First-principles data

According to r2SCAN+U, 2H-silver ferrite (at 600 K) has a lattice thermal conductivity of 8.9 W/(m K), an isotopically pure lattice thermal conductivity of 9.0 W/(m K), a lattice thermal conductivity in 100 nm grains of 6.7 W/(m K), a lattice thermal diffusivity of 2.9 mm²/s, an isochoric heat capacity of 3.13 MJ/(m³ K) and a heat capacity weighted anharmonic linewidth percent of frequency of 4.3. At the DFT-r2SCAN level, YAlS3 (Pnma) (at 600 K) shows a lattice thermal conductivity (a) of 1.5 W/(m K), a lattice thermal conductivity (b) of 1.5 W/(m K) and a lattice thermal conductivity (c) of 1.3 W/(m K). At the DFT-r2SCAN level, gamma-TeO2 (P212121) (at 600 K) shows a lattice thermal conductivity (a) of 1.5 W/(m K), a lattice thermal conductivity (b) of 1.3 W/(m K) and a lattice thermal conductivity (c) of 1.4 W/(m K). According to DFT-r2SCAN, Ta2Pt3S8 (Pbam) (at 600 K) has a lattice thermal conductivity (a) of 2.2 W/(m K), a lattice thermal conductivity (b) of 1.6 W/(m K) and a lattice thermal conductivity (c) of 17 W/(m K).